We ran SevenNet-l3i5 (machine-learned potential) on silver metasilicate (Cmcm, orthorhombic) and found that its lowest ω_opt(Γ) (< 0 if imaginary) is 19.48 cm^-1.
When K5AgS3 (P-62m, hexagonal) is calculated with r2SCAN+rVV10, the lowest ω_opt(Γ) (< 0 if imaginary) is -30.58 cm^-1.
We ran GFN1-xTB (tight binding) on ordered GaP0.75Sb0.25 (R3m, rhombohedral) and found that its lowest ω_opt(Γ) (< 0 if imaginary) is 32.72 cm^-1.
We ran PET-MAD-S 1.6 (machine-learned potential) on ordered W0.5Mo0.5O3 (P4/nmm, tetragonal) and found that its lowest ω_opt(Γ) (< 0 if imaginary) is -174.2 cm^-1.
We ran PET-OMAD-S (machine-learned potential) on TiSiC2 (P63mc) (+2% biaxial strain in the (0001) plane, other dimensions held) and found that its lowest ω_opt(Γ) (< 0 if imaginary) is 113.8 cm^-1.
We ran MACE-MPA-0 (machine-learned potential) on ordered Al0.5In0.5As0.5Sb0.5 (Pmm2, orthorhombic) (constrained to the AlInPSb lattice) and found that its lowest ω_opt(Γ) (< 0 if imaginary) is 49.42 cm^-1.
When ordered Ge2.5Si0.5N4 (I-4, tetragonal) (strained +4.5% in shear between [100] and [001]) is calculated with GGA-PBE, the lowest ω_opt(Γ) (< 0 if imaginary) is 151.4 cm^-1, the average electronic part of the relative permittivity is 5.707 and the mean long-wavelength refractive index is 2.389.
We ran MACE-MPA-0 (machine-learned potential) on NaLaZr2O6 (Amm2, orthorhombic) and found that its lowest ω_opt(Γ) (< 0 if imaginary) is -60.95 cm^-1.
When ordered Mg0.5Zn0.5Se (R-3m, rhombohedral) (ε_[0001] = +2%, uniaxial) is calculated with GGA-PBEsol, the lowest ω_opt(Γ) (< 0 if imaginary) is 55.69 cm^-1.
We ran MACE-MPA-0 (machine-learned potential) on HgZn2SSe2 (Imm2) and found that its lowest ω_opt(Γ) (< 0 if imaginary) is 30.52 cm^-1.
We ran LDA on PbZnSe2 (P3m1, trigonal) and found that its lowest ω_opt(Γ) (< 0 if imaginary) is 20.91 cm^-1.
When rutile tin dioxide (P42/mnm, tetragonal) (ε_[001] = +1.5%, uniaxial) is calculated with GGA-PBE, the lowest ω_opt(Γ) (< 0 if imaginary) is 112.9 cm^-1.
We ran GGA-PBEsol on YGaN2 (R-3m) and found that its lowest ω_opt(Γ) (< 0 if imaginary) is 90.51 cm^-1, its average electronic part of the relative permittivity is 9.047 and its mean long-wavelength refractive index is 3.008.
We ran GGA-PBE on Cs2PtF6 (P-3m1) and found that its lowest ω_opt(Γ) (< 0 if imaginary) is 40.35 cm^-1, its average electronic part of the relative permittivity is 2.398, its mean long-wavelength refractive index is 1.549 and its Δn (n_e − n_o) is -0.041. Experimentally, Cs2PtF6 (P-3m1) has a refractive index of 1.573 (single crystal, middle principal value).
When chalcopyrite CdSiAs2 (I-42d) (+4.5% biaxial strain in the (001) plane) is calculated with PET-OMat-S+D3(BJ) (machine-learned potential), the lowest ω_opt(Γ) (< 0 if imaginary) is 40.61 cm^-1.
We ran GGA-PBEsol on Ba2ZnWO6 (Fm-3m) (+2.4% uniaxial strain along [110], other dimensions held) and found that its lowest ω_opt(Γ) (< 0 if imaginary) is 81.74 cm^-1, its average electronic part of the relative permittivity is 4.981 and its mean long-wavelength refractive index is 2.232.
We ran PET-MAD-S 1.6 (machine-learned potential) on Ta2CGe (R-3m, rhombohedral) and found that its lowest ω_opt(Γ) (< 0 if imaginary) is 88.43 cm^-1.
When LaAgO2 (R-3m) is calculated with LDA, the lowest ω_opt(Γ) (< 0 if imaginary) is 87.22 cm^-1.
We ran PET-MAD-S 1.6+D3(BJ) (machine-learned potential) on In3GaSe2S2 (P3m1) (at 3 GPa) and found that its lowest ω_opt(Γ) (< 0 if imaginary) is 28.07 cm^-1.
When Mg3ZnO4 (C2/m) (+1% biaxial strain in the (001) plane) is calculated with rigid-ion Morse (force field), the lowest ω_opt(Γ) (< 0 if imaginary) is 159.5 cm^-1.
We ran GFN1-xTB (tight binding) on Pb3HgTe4 (R-3m) and found that its lowest ω_opt(Γ) (< 0 if imaginary) is 56.99 cm^-1.
When ZnSnGe2O4 (I4mm, tetragonal) is calculated with LDA, the lowest ω_opt(Γ) (< 0 if imaginary) is 58.90 cm^-1.
We ran GGA-PBE on niobium digermanide (I4/mmm, tetragonal) and found that its lowest ω_opt(Γ) (< 0 if imaginary) is 154.1 cm^-1.
We ran PET-OMat-S+D3(BJ) (machine-learned potential) on an atomically thin sheet of ScSbSe2Te and found that its lowest ω_opt(Γ) (< 0 if imaginary) is 56.11 cm^-1.
We ran GGA-PBEsol on Ga2AlAs3 (P3m1) and found that its lowest ω_opt(Γ) (< 0 if imaginary) is 53.90 cm^-1.
We ran PET-MAD-S 1.6 (machine-learned potential) on calcium hexaboride (Pm-3m, cubic) and found that its lowest ω_opt(Γ) (< 0 if imaginary) is 172.0 cm^-1.
When ordered PbGe2.5Si2.5 (Pm, monoclinic) is calculated with MACE-MPA-0 (machine-learned potential), the lowest ω_opt(Γ) (< 0 if imaginary) is 42.65 cm^-1.
We ran vdW-DF-cx on β-gallium selenide (P63/mmc, hexagonal) (+1.6% equibiaxial strain in (0001)) and found that its lowest ω_opt(Γ) (< 0 if imaginary) is 13.98 cm^-1.
We ran PET-OMat-S (machine-learned potential) on RuCoNiSi6 (P3m1, trigonal) and found that its lowest ω_opt(Γ) (< 0 if imaginary) is 81.41 cm^-1.
When ZB indium phosphide (-2% equibiaxial strain in (001)) is calculated with GGA-PBE, the lowest ω_opt(Γ) (< 0 if imaginary) is 288.7 cm^-1.
We ran r²SCAN on LiGaMo2O8 (P-1, triclinic) (-1.2% equibiaxial strain in (010)) and found that its lowest ω_opt(Γ) (< 0 if imaginary) is 73.47 cm^-1, its average electronic part of the relative permittivity is 3.603 and its mean long-wavelength refractive index is 1.898.
We ran MACE-MPA-0 (machine-learned potential) on Fe2GaP (P21) and found that its lowest ω_opt(Γ) (< 0 if imaginary) is 117.4 cm^-1.